Within r2SCAN+rVV10, Si0.52Al0.48O0.97N0.52 glass (remark: a learned potential made the glass) is found to have a density of 2.871 g/cm³, a Young's modulus of 154.327 GPa, a mean coordination of the cations of 4.170, a mean bond length of 1.760 Å and a formation energy of -2.327 eV/atom.

SiO2-TiO2-TeO2 glass (molar ratio 34:7:59) was studied in r2SCAN+rVV10 (remark: a learned potential made the glass), where its density equals 4.44 g/cm³.

Al2O3–HfO2–TiO2 glass (43.9 mol% Al2O3, 38.8 mol% HfO2, 17.3 mol% TiO2) was studied in r2SCAN+rVV10 (remark: a learned potential made the glass), where its density equals 5.465 g/cm³, its Young's modulus equals 163.951 GPa, its mean coordination of the cations equals 5.332, its mean bond length equals 1.932 Å and its formation energy equals -3.391 eV/atom.

Within r2SCAN+rVV10, Se38Te33As29 glass (remark: a learned potential made the glass) is found to have a harmonic heat capacity (500 K) of 0.262 J/(g K) and a harmonic heat capacity (600 K) of 0.263 J/(g K).

amorphous In81Mg19 oxide was studied in r2SCAN+rVV10 (remark: a learned potential made the glass), where its mean Born charge (In) equals 3.21 e, its mean Born charge (Mg) equals 2.08 e and its mean Born charge (O) equals -2.13 e.

Si0.8Y0.14Mg0.06O0.75N0.75 glass was studied in r2SCAN+rVV10 (remark: a learned potential made the glass; this method failed its lab check; its conductivities tend to be low), where its Allen-Feldman thermal conductivity (600 K) equals 1.24 W/(m K).

Within r2SCAN+rVV10, amorphous Ge34As15Se51 (remark: a learned potential made the glass) is found to have a harmonic heat capacity (100 K) of 0.221 J/(g K), a harmonic heat capacity (150 K) of 0.267 J/(g K), a harmonic heat capacity (200 K) of 0.290 J/(g K), a harmonic heat capacity (250 K) of 0.302 J/(g K), a harmonic heat capacity (300 K) of 0.309 J/(g K) and a harmonic heat capacity (400 K) of 0.317 J/(g K).

Within r2SCAN+rVV10, ZnO–SnO2–Ga2O3 glass (47.4 mol% ZnO, 37 mol% SnO2, 15.6 mol% Ga2O3) (remark: a learned potential made the glass) is found to have a harmonic heat capacity (100 K) of 0.193 J/(g K), a harmonic heat capacity (150 K) of 0.282 J/(g K), a harmonic heat capacity (200 K) of 0.351 J/(g K), a harmonic heat capacity (250 K) of 0.402 J/(g K), a harmonic heat capacity (300 K) of 0.440 J/(g K) and a harmonic heat capacity (400 K) of 0.487 J/(g K).